Computed values

* AlSbTe (Ima2): r²SCANh magnetization M 0.0 μ_B/atom
* La$_{5}$Mn$_{4}$Si$_{4}$H$_{6}$ (I4/mmm, tetragonal): DFT-r2SCAN largest atomic magnetic moment 3.63 μ_B, saturation magnetization 0.00 T, abs((N_↑ − N_↓)/(N_↑ + N_↓)) at E$_{F}$ 0.0 %, ferromagnetic stabilization energy relative to the lowest competing magnetic order -262 meV per magnetic atom
* potassium hexafluorotantalate (R$\bar{3}$, rhombohedral): r²SCAN0 mean atomic volume 15 Å³ per atom
* Na$_{4}$SrSI$_{4}$ (P4/nmm, tetragonal): diffusion Monte Carlo on cohesion (with LDA's fixed nodes) diffusion Monte Carlo cohesive energy 3.13 eV atom⁻¹
* LiScSnO4 (Imma): DFT-r2SCAN mean atomic volume 12 Å³ per atom
* Rh3Sn (I4/mmm): DFT-PBE ΔE$_{f}$ -0.3 eV atom⁻¹
* Rb3AuPb4 (Pmmn): DFT-r2SCAN ΔE$_{f}$ -0.4 eV atom⁻¹
* U2AsP (P63/mmc): DFT-r2SCAN largest atomic magnetic moment 2.38 μ_B, saturation magnetization 0.00 T, abs((N_↑ − N_↓)/(N_↑ + N_↓)) at E$_{F}$ 0.0 %, ferromagnetic stabilization energy relative to the lowest competing magnetic order -5.3 meV per magnetic atom